Computed values

| Compound | Symmetry | Case | Method | Remark | Result |
|---|---|---|---|---|---|
| Fe6CoRh5 | Immm | - | r²SCAN + spin-orbit coupling | - | magnetic anisotropy constant 0.017 MJ/m³; magnetic anisotropy energy 0.0024 meV per magnetic atom |
| LaFe2GeN | Cmcm | - | DFT (r2SCAN) | - | field gradient Vzz (Fe) -1.96 ×10²¹ V/m²; field gradient's asymmetry (Fe) 0.06 |
| AgAuZn6 | P-6m2 | Mössbauer hyperfine parameters of 197Au | DFT (r2SCAN) | - | quadrupole splitting (Au) -0.36 mm/s; field gradient Vzz (Au) -3.36 ×10²¹ V/m²; field gradient's asymmetry (Au) 0.00 |
| pyrochlore Pb2Ir2O7 | - | - | DFT (r2SCAN) | - | field gradient Vzz (Ir) -2.47 ×10²¹ V/m²; field gradient's asymmetry (Ir) 0.00; quadrupole coupling size (Ir) 48.8 MHz; highest NQR line (Ir) 24.4 MHz |
| Mg4PtCu | I422 | - | DFT (r2SCAN) | - | field gradient Vzz (Pt) -21.3 ×10²¹ V/m²; field gradient's asymmetry (Pt) 0.00 |
| Ac2AuIrO8 | P-1 | 193Ir Mössbauer spectrum | DFT (r2SCAN) | - | quadrupole splitting (Ir) 3.04 mm/s; field gradient Vzz (Ir) 18.6 ×10²¹ V/m²; field gradient's asymmetry (Ir) 0.61 |
| CoAl2Cr3S8 | R3m | - | DFT (r2SCAN) | - | Neel temperature 157 K; mean field temperature 260 K; Curie Weiss temperature -37 K; slowest magnon speed 5.9 km/s |
| Cs5IrO6 | C2/m | - | DFT (r2SCAN) | - | field gradient Vzz (Ir) -14.9 ×10²¹ V/m²; field gradient's asymmetry (Ir) 0.33; quadrupole coupling size (Ir) 294 MHz; highest NQR line (Ir) 150 MHz |
| SrCuSbOSe2 | P2_1/m | vanadium at the Cu position | DD-RSH-CAM | - | transition level above valence band (-2/-4) 2.07 eV; transition level below conduction band (-2/-4) 0.04 eV |
| CrFeNi2 | P4/mmm | - | r²SCAN + spin-orbit coupling | - | magnetic anisotropy constant -0.092 MJ/m³; magnetic anisotropy energy -0.013 meV per magnetic atom |
| Hg4ZnTe5 | R3m | conduction-band electrons | r²SCAN + spin-orbit coupling | The undoped crystal's own electrons and holes change the coefficient by 10 μV/K or more up to 10¹⁸ per cm³ at 300 K, up to 10¹⁹ at 600 K and up to 10¹⁹ at 900 K, and the second set's often at heavier doping and lower temperature too. Those values hang on the overlap, and on giving electrons and holes the same relaxation time. r2SCAN can close a real gap | highest power factor over relaxation time (300 K) 0.86 ×10¹⁰ W/(m K² s); highest power factor over relaxation time (600 K) 2.3 ×10¹⁰ W/(m K² s) |
| Rb5Hg2F12 | C2/m | - | DFT (r2SCAN) | - | field gradient Vzz (Hg) 13.3 ×10²¹ V/m²; field gradient's asymmetry (Hg) 0.23; quadrupole coupling size (Hg) 124 MHz; highest NQR line (Hg) 62.6 MHz |
| Na4Pu3TiS8 | C2/m | - | DFT (r2SCAN) | - | magnetisation 0.52 T |
| MgSn2O3 | Pnma | - | r²SCAN shifted to the HSE06 gap | - | direct absorption at 589 nm 3.7 per μm |
| Mn2Pd6Au | Fmmm | - | DFT (r2SCAN) | - | quadrupole coupling size (Au) 97.1 MHz; highest NQR line (Au) 48.7 MHz |
| bytízite (Cu3SbSe3) | - | Se_i center | r²SCAN with HSE06 band edges | - | transition level above valence band (0/-1) 0.92 eV; transition level below conduction band (0/-1) 0.39 eV; transition level above valence band (-1/-2) 1.15 eV; transition level below conduction band (-1/-2) 0.17 eV |